Calculated properties

[GGA-PBEsol] Ge2SeTe (Cm), ordered Cm structure with 50% unlike-atom pairs: energy relative to the Cm order with 39% unlike pairs = -7.261 meV/atom
[PET-OMAD-S (machine-learned potential)] YSc2Al3N6 (P3m1): shear modulus (Hill average) = 143.9 GPa, Young's modulus (Hill average) = 351.9 GPa, elastic constant C11 = 427.0 GPa, elastic constant C12 = 130.5 GPa, elastic constant C13 = 75.40 GPa, elastic constant C33 = 486.1 GPa
[GGA-PBEsol] RhPtO4 (Cmmm), under uniaxial strain of +0.75% in the [010] direction: volume = 11 Å³/atom
[PBE+D3(BJ)] TaNbW2S8 (Pmm2), under biaxial strain of +4.5% in the (010) plane: longest distance from Nb to its first shell of neighbours = 2.513 Å, strain normal to the (010) plane = -1.300 %
[GGA-PBEsol] Pb2MgSe2Te (P-3m1), +1.6% uniaxial strain along [0001] (remark: doubtful: the gap is so narrow that the bands may be inverted): electron effective mass = 0.20 m_e
[GGA-PBE] h-tungsten trioxide (P6/mmm): elastic constant C33 = 568.7 GPa, elastic constant C44 = 61.28 GPa, Poisson's ratio (Hill average) = 0.233, longitudinal speed of sound in a polycrystal = 7.218 km/s, transverse speed of sound in a polycrystal = 4.258 km/s, elastic Debye temperature = 568.5 K [experimental value: WO3 (phase not stated): Debye temperature 380 K (1 to 55 K, calorimetric, heat capacity)]
[GGA-PBE] Ga3PAs2 (P3m1): transverse speed of sound in a polycrystal = 3.041 km/s, elastic Debye temperature = 354.1 K
[SevenNet-0 (machine-learned potential)] HfMo3N4 (P-3m1): bulk modulus = 355 GPa